Computed values

[r2SCAN] AuSc2Si2Zn (space group P-6m2): enthalpy of formation = -0.6 eV per atom
[TPSS] O3PtSr (space group P63mc): enthalpy of formation = -1.5 eV per atom
[HSE06] Ge2Ru2SrY (space group P4mm) (remark: doubtful: it includes the strain energy of another functional's geometry): enthalpy of formation = -0.7 eV per atom
[MACE-MPA-0 (machine-learned potential)] Al3CuN2S2 (space group P-4m2): enthalpy of formation = -1.0 eV per atom
[SCAN] AlScZr2 (space group Pmm2) (remark: doubtful: it includes the strain energy of another functional's geometry): enthalpy of formation = -0.2 eV per atom
[r²SCAN+SOC] Ba2Ca2GaSn (space group P-1) (remark: doubtful: it includes the strain energy of another functional's geometry): enthalpy of formation = -0.4 eV per atom
[PBEsol] Zr3TiSi4 (space group Cm) (remark: doubtful: it relaxed to a cell whose proportions differ from the given one's by over 8%): enthalpy of formation = -1.0 eV per atom
[PBEsol] InLi2Pt (space group P4/mmm): enthalpy of formation = -0.5 eV per atom
[LAK] BaP2Pd2 (space group P4/mmm): enthalpy of formation = -0.9 eV per atom
[mBEEF] IrNi2RuSi8 (space group P4/mmm): enthalpy of formation = -0.4 eV per atom
[PBEsol] Cs2SrCdBr6 (space group Fm-3m): enthalpy of formation = -1.8 eV per atom
[r²SCAN+D3(BJ)] AsFTe (space group P3m1): enthalpy of formation = -0.8 eV per atom
[PET-OMat-S (machine-learned potential)] B4VY (space group P6/mmm): enthalpy of formation = -0.6 eV per atom
[r²SCAN+rVV10] Cu2Si (space group P-62m): enthalpy of formation = 0.0 eV per atom
[PET-OMAD-S (machine-learned potential)] BiHgI3Zn2 (space group Pm) (remark: doubtful: it relaxed to a cell whose proportions differ from the given one's by over 8%): enthalpy of formation = -0.3 eV per atom
[SOGGA] BaCa2Zn2 (space group Cmmm): enthalpy of formation = -0.1 eV per atom